Q: What does r2SCAN, harmonic give for Sc3AlN2 in P63/mmc (element: Al)?
A: The r2SCAN rms vibrational amplitude of Al per Cartesian direction at 298 K is 0.115 Å.